{"formula": "monoclinic InVSe4", "sg": "No. 14", "xc": "MACE-MPA-0 (machine-learned potential)", "Hill-averaged shear modulus G_H [GPa]": 24.58, "aggregate Young's modulus Y (VRH) [GPa]": 64.71, "Poisson's ratio (Hill)": 0.316, "longitudinal sound speed in the polycrystalline material [km s⁻¹]": 3.919, "transverse elastic wave velocity in the polycrystal [km s⁻¹]": 2.032, "θ_D from the mean sound velocity [K]": 240.3}
{"formula": "cubic Mn3Ni", "sg": "No. 221", "xc": "MACE-MPA-0 (machine-learned potential)", "mean atomic volume [A^3/atom]": 11}
{"formula": "monoclinic HfWTi2O8", "sg": "No. 6", "xc": "vdW-DF-C09", "remark": "doubtful", "DOS within ~0.4 eV of E_F [states/eV per atom]": 0.409}
{"formula": "Si2CN4", "sg": "Aea2", "xc": "MACE-MPA-0+D3(BJ) (machine-learned potential)", "mean atomic volume [A^3/atom]": 13}
{"formula": "B2 CuTi", "sg": "No. 221", "xc": "DFT (PBEsol)", "DOS within ~0.2 eV of E_F [states/eV per atom]": 0.891, "mean carrier speed at the Fermi energy [10⁵ m/s]": 2.829, "spin polarization near the Fermi level [%]": -2.34, "largest local spin magnetic moment μ_spin [Bohr magnetons]": 0.550}
{"formula": "Pd3NiSi8", "sg": "Pmmm", "case": "on the lattice of Co3NiSi8", "xc": "DFT (PBE)", "average nearest-neighbor distance ⟨d_NN⟩ [Å]": 2.278, "mean bond length between the Pd site and its 8 nearest neighbours [Å]": 2.356}
{"formula": "GeSi2", "sg": "P3m1", "xc": "rSCAN", "calculated lowest direct bandgap [eV]": 1.346}
{"formula": "cinnabar (mercury sulfide)", "sg": "No. 154", "case": "(0001) plane strained biaxially by -1%", "xc": "PET-OMat-S+D3(BJ) (machine-learned potential)", "lowest zone-center optical phonon frequency (negative if imaginary) [cm-1]": 37.55}
{"formula": "tetragonal KFe2As2", "sg": "No. 139", "xc": "SCAN", "net magnetization [μ_B/atom]": 0.5}
{"formula": "SnSi5C6", "sg": "P31m", "xc": "PBE0@PBE", "calculated lowest direct bandgap [eV]": 3.946}
{"formula": "tetragonal ZrTa7C8", "sg": "No. 139", "case": "+2.4% (001) biaxial strain, out-of-plane dimension fixed", "xc": "DFT (PBEsol)", "average nearest-neighbor distance ⟨d_NN⟩ [Å]": 2.221, "smallest first-neighbour distance of tantalum [Å]": 2.199, "largest Ta–ligand distance in the first coordination shell [Å]": 2.290}
{"formula": "PdPt2Ni", "sg": "Pmmm", "xc": "EAM (force field)", "remark": "without LO-TO splitting", "ω_max(Γ) [cm-1]": 218}
{"formula": "monoclinic Sn3Ge5", "sg": "No. 6", "case": "shear strain of +3% between the [100] and [010] directions", "xc": "DFT (PBEsol)", "E_strained − E_unstrained [meV/atom]": 2.326, "stress in shear [GPa]": 0.988}
{"formula": "cubic CoPt", "sg": "No. 221", "case": "with the lattice vectors of CoFe", "xc": "revTPSS", "DOS within ~0.2 eV of E_F [states/eV per atom]": 1.633, "spin polarization near the Fermi level [%]": -55.64, "largest local spin magnetic moment μ_spin [Bohr magnetons]": 1.601, "experiment": "unstrained CoPt (CuAuI type, P4/mmm): ordered moment 1.6 μB (for Co, atomically ordered)"}
{"formula": "rhombohedral manganese selenide", "sg": "No. 166", "case": "(0001) plane strained biaxially by +1.5%", "xc": "DFT (PBEsol)", "net magnetization [μ_B/atom]": 0.0}
{"formula": "trigonal AlBN2", "sg": "No. 156", "case": "8 GPa", "xc": "DFT (PBEsol)", "effective mass of electrons [m0]": 0.48}
{"formula": "trigonal PbSi3C2Ge2", "sg": "No. 156", "xc": "PET-MAD-S 1.6 (machine-learned potential)", "Hill-averaged shear modulus G_H [GPa]": 45.63, "aggregate Young's modulus Y (VRH) [GPa]": 116.8, "single-crystal elastic constant C11 [GPa]": 158.5, "single-crystal elastic constant C12 [GPa]": 59.47, "single-crystal elastic constant C13 [GPa]": 44.50, "single-crystal elastic constant C33 [GPa]": 180.5}
{"formula": "SiIn", "sg": "P63mc", "xc": "DFT (r2SCAN)", "remark": "doubtful: it includes the strain energy of another functional's geometry", "formation enthalpy [eV atom⁻¹]": 0.5}
{"formula": "rhombohedral La2ScAlO6", "sg": "No. 148", "case": "(0001) plane strained biaxially by -2%", "xc": "DFT (PBEsol)", "E_strained − E_unstrained [meV/atom]": 11.86, "average in-plane stress (tensile positive) [GPa]": -7.810}
{"formula": "orthorhombic BaCaZr2O6", "sg": "No. 65", "xc": "DFT (PBE)", "ρ [g/cm3]": 5.260, "average nearest-neighbor distance ⟨d_NN⟩ [Å]": 2.217, "cell parameter a [Å]": 8.208, "unit-cell parameter b [Å]": 8.336, "c lattice constant [Å]": 4.207, "minimum pair distance r_min around Zr sites [Å]": 2.088}
{"formula": "SnGeS2", "case": "two-dimensional (2D) nanosheet, with the lattice vectors of SnGeSe2", "xc": "MS2", "calculated lowest direct bandgap [eV]": 1.690}
{"formula": "monoclinic Ti2NbVO8", "sg": "No. 8", "case": "(001) plane strained biaxially by +1%", "xc": "DFT (PBEsol)", "mean atomic volume [A^3/atom]": 12}
{"formula": "orthorhombic MnFe2Pd3Ni6", "sg": "No. 25", "case": "(001) plane strained biaxially by +0.8%", "xc": "vdW-DF-C09", "DOS within ~0.4 eV of E_F [states/eV per atom]": 0.816, "spin polarization near the Fermi level [%]": -41.18, "largest local spin magnetic moment μ_spin [Bohr magnetons]": 3.361}
{"formula": "tetragonal SrZrO2Te", "sg": "No. 123", "xc": "MACE-MPA-0 (machine-learned potential)", "single-crystal elastic constant C44 [GPa]": 12.15, "Poisson's ratio (Hill)": 0.324}
{"formula": "cubic Cd2YNbO6", "sg": "No. 225", "xc": "DFT (r2SCAN)", "lowest zone-center optical phonon frequency (negative if imaginary) [cm-1]": -307.9}
{"formula": "rhombohedral MnP2FeO6", "sg": "No. 146", "xc": "SevenNet-l3i5 (machine-learned potential)", "lowest zone-center optical phonon frequency (negative if imaginary) [cm-1]": -89.43}
{"formula": "Sr2MnCoO6", "sg": "P4/mmm", "case": "+1.8% shear strain between [100] and [001]", "xc": "DFT (PBE)", "average nearest-neighbor distance ⟨d_NN⟩ [Å]": 2.063, "smallest first-neighbour distance of cobalt [Å]": 1.902, "largest Co–ligand distance in the first coordination shell [Å]": 1.991}
{"formula": "tetragonal Mn2SSe", "sg": "No. 99", "case": "+1.5% (001) biaxial strain, out-of-plane dimension fixed", "xc": "rVV10", "net magnetization [μ_B/atom]": 0.0}
{"formula": "monoclinic Ag2Sb2S3Te3", "sg": "No. 8", "xc": "PBE+D3(BJ)", "remark": "doubtful: it includes the strain energy of another functional's geometry", "formation enthalpy [eV atom⁻¹]": 0.0}
{"formula": "monoclinic GeSiO4", "sg": "No. 4", "case": "(001) plane strained biaxially by +0.75%", "xc": "B3LYP", "calculated lowest direct bandgap [eV]": 6.067}
{"formula": "orthorhombic Ag3Cu3Sn2", "sg": "No. 38", "case": "(001) plane strained biaxially by +0.8%", "xc": "DFT (PBEsol)", "DOS within ~0.2 eV of E_F [states/eV per atom]": 0.268, "average in-plane stress (tensile positive) [GPa]": 1.006}
{"formula": "AlGaMgO4", "sg": "R3m", "xc": "SevenNet-0 (machine-learned potential)", "formation enthalpy [eV atom⁻¹]": -2.4}